## TaRhPtCu (space group I-4m2)
r2SCAN results
closest Rh–Cu contact distance: 2.71 angstrom
closest Ta–Pt contact distance: 2.71 angstrom
closest Ta–Rh contact distance: 2.71 angstrom

## AgPuO3 (space group Pnma)
r2SCAN results
closest Pu–O contact distance: 2.07 angstrom
closest Ag–O contact distance: 2.26 angstrom

## NiIr2Zn4 (space group I4/mmm)
r2SCAN results
closest Ir–Zn contact distance: 2.54 angstrom
closest Ni–Zn contact distance: 2.54 angstrom

## C18H13N5 (space group P-1)
r2SCAN+rVV10 results
closest C–H contact distance: 1.08 angstrom
closest C–N contact distance: 1.16 angstrom
minimum C–C interatomic distance: 1.39 angstrom